Calculated properties

* self-trapped holes (a peroxide at charge +2) in amorphous In-Ga-Zn oxide (In:Ga:Zn = 4:1:1): r²SCAN (remark: a learned potential made the glass; not checked against measurements, and a related check on crystals missed) standard deviation over sites at the top of the valence band of the transition level (+2/0) 0.07 eV, standard deviation over sites at the top of the valence band of the transition level above valence band (+2/0) 0.06 eV
* gas-phase protolysis WH2Cp2 + HCl → WH2CpCl + CpH: ωB97M-V//ωB97X-D3(BJ) Eckart tunneling factor at the highest transition state (100 °C) 1, Eckart tunneling factor at the highest transition state (200 °C) 1, Eckart tunneling factor at the highest transition state (300 °C) 1, Eckart tunneling factor at the highest transition state (400 °C) 1
* removal of a neutral AsH3 fragment from SiCl2(AsH3)⁺ in vacuum to leave SiCl2⁺: ωB97M-V//ωB97X-D3(BJ) (remark: not checked against measurements) dissociation energy at 0 K 1.77 eV
* N vacancy close to the Si(001)/Si3N4 interface, 0.2 Å into the amorphous Si3N4 from interface 2, at a site bonded to 3 Si: HSE (remark: one site in one model; one charge is only metastable; a nearby site is lower; a lower state of another sort isn't counted; this method missed its lab check) transition level above valence band of Si (+2/+1) -0.01 eV, transition level below conduction band of Si (+2/+1) 1.13 eV, transition level above valence band of amorphous Si3N4 (+2/+1) 1.43 eV, transition level below conduction band of amorphous Si3N4 (+2/+1) 3.01 eV
* N2H4* → NH2NH* + H* on Mo(110) precovered with 8.9 Cl/nm², 1.12 nm² cell: optB88-vdW//rev-vdW-DF2 (remark: the same calculation in rev-vdW-DF2 missed its lab check on clean surfaces' barriers; the layer rearranges into a higher form than its reference, and a lower one may exist; the barrier may be too high, as the path starts above the reactants' lowest state) activation barrier from the adsorbed reactant 1.16 eV, reverse activation barrier from the separately adsorbed products 1.54 eV
* a-In–Ga–Zn–O with cation ratio In:Ga:Zn = 3:1:2, O atom (bonded to 3 In at 2.13 to 2.18 Å), defect-free, quenched sample 2: r²SCAN with semicore states (remark: such values missed their lab check; a learned potential made the glass) quadrupole coupling C_Q of ¹⁷O 5.98 MHz
* InGaZnO4 in the amorphous phase, O atom (bonded to 3 In and 1 Zn; 3.52 Å from the defect) at an O vacancy (charge +2; the missing O was bonded to 1 In and 2 Ga; nearest metals Ga at 1.9 Å, Ga at 2.2 Å, In at 2.3 Å, Zn at 2.8 Å and Zn at 2.9 Å): LAK on r²SCAN geometries (remark: such values missed their lab check; a learned potential made the glass; the sign means little, as η is near 1) quadrupole coupling C_Q of ¹⁷O -2.56 MHz
* gas-phase reaction GaEt → Ga + Et: r²SCAN-D4//PBE0-D3(BJ) (remark: not checked against measurements) bond dissociation enthalpy at 298 K 215.8 kJ/mol